| crystal | case | theory | remark | N_broken, slab bonds still broken between remaining atoms after relaxing | number of bonds created between the surviving slab atoms after relaxation |
|---|---|---|---|---|---|
| bare amorphous InGaZnO4 | one impact of a neutral 25 eV Ar atom, incident along the normal, aimed at a point 0.1 Å from the middle of the widest gap between the top atoms, on a line that passes 1.13 Å from O 1.8 Å below the top and 1.83 Å from Zn 2.4 Å below the top, slab at 0 K | r2SCAN molecular dynamics | not checked against measurements; one trajectory, not a mean; a learned potential made the glass | 9 | 11 |